Simulation summary

| Formula | Symmetry | Functional | Remark | Result |
|---|---|---|---|---|
| AuCa2N | Fm-3m | AM05 | doubtful: the gap is so narrow that the bands may be inverted | average electron effective mass 0.15 mₑ |
| ordered InSe0.25S0.75 | P-6m2 | PBE+D3(BJ) | - | relative energy vs. P3m1 ordering 0.064 meV/atom |